Calculated properties

According to r2SCAN, rhombohedral BFO (No. 161) (-0.5% uniaxial strain along [0001]) (remark: without LO-TO splitting) has a highest optical phonon frequency at Γ of 631 cm-1. In the lab, unstrained BiFeO3 (R3c) shows a highest zone-centre phonon of 598.84 cm⁻¹ (E mode, highest Raman-active mode).

According to PBEsol, Ga2In3P4Sb (No. 160) (remark: without LO-TO splitting) has a highest optical phonon frequency at Γ of 349 cm-1.

According to LDA, MoTi (No. 221) (remark: without LO-TO splitting) has a highest optical phonon frequency at Γ of 253 cm-1.

At the SevenNet-0 (machine-learned potential) level, Hf3N4Nb (No. 25) (remark: without LO-TO splitting) shows a highest optical phonon frequency at Γ of 575 cm-1.

According to r2SCAN, Cu2CdGeTe4 (I-42m) (at 2 GPa) (remark: without LO-TO splitting) has a highest optical phonon frequency at Γ of 234 cm-1.

At the PET-OMat-S (machine-learned potential) level, Br5GaRb4 (No. 79) (remark: without LO-TO splitting) shows a highest optical phonon frequency at Γ of 112 cm-1.

At the HSEsol level, La2Mg2Pd (No. 139) (-1.5% biaxial strain in the (001) plane) (remark: without LO-TO splitting) shows a highest optical phonon frequency at Γ of 229 cm-1.

At the PET-OMat-S+D3(BJ) (machine-learned potential) level, scandium dioxide (No. 12) (+3% uniaxial strain along [100], other dimensions held) (remark: without LO-TO splitting) shows a highest optical phonon frequency at Γ of 888 cm-1.

At the r2SCAN level, NbIrCo (P63/mmc) (at 8 GPa) (remark: without LO-TO splitting) shows a highest optical phonon frequency at Γ of 263 cm-1.

At the PET-OMat-S (machine-learned potential) level, MoNbSi4Ti2 (No. 25) (remark: without LO-TO splitting) shows a highest optical phonon frequency at Γ of 419 cm-1.

According to PET-OMAD-S (machine-learned potential), Ag2BSe4Tl (No. 82) (remark: without LO-TO splitting) has a highest optical phonon frequency at Γ of 524 cm-1.

At the PBEsol level, MoPt3 (No. 221) (remark: without LO-TO splitting) shows a highest optical phonon frequency at Γ of 172 cm-1.